DFT results

| Crystal | Case | Method | Remark | Result |
|---|---|---|---|---|
| low-density non-crystalline InGaZnO<sub>4</sub> (mass density 4.75 g/cm³) | O atom (bonded to 2 Ga and 1 Zn at 1.91 to 2.04 Å), pristine structure from quench run 5 | LAK on r2SCAN geometries | such values missed their lab check; a learned potential made the glass | quadrupole coupling C_Q of ¹⁷O 3.70 MHz |
| non-crystalline In–Ga–Zn oxide with [In]:[Ga]:[Zn] = 4:2:3 | O atom (bonded to 2 In and 1 Ga; 3.23 Å from the defect) at an O vacancy holding two H (charge 0; as two H on metals; the missing O was bonded to 4 In; nearest metals In at 2.1 Å, In at 2.2 Å, In at 2.6 Å, In at 2.6 Å and In at 3.3 Å) | r2SCAN | such values missed their lab check; a learned potential made the glass | quadrupole coupling C_Q of ¹⁷O 5.35 MHz; field-gradient asymmetry η 0.55 |